Computed values

crystal & symmetry & functional & reciprocal of the direction-averaged inverse hole effective mass [m_0] & G_VRH [GPa] & VRH-averaged elastic modulus E [GPa] & highest phonon frequency at q = 0 for the cell used in the calculation [cm⁻¹] & Poisson's ratio (Voigt–Reuss–Hill average) & polycrystalline longitudinal sound velocity [km/s] \\
\hline
AcLaTl2S4 & P2/m, #10 & PBEsol & 0.376 & 21.65 & 55.82 & 246.2 & 0.289 & 3.362 \\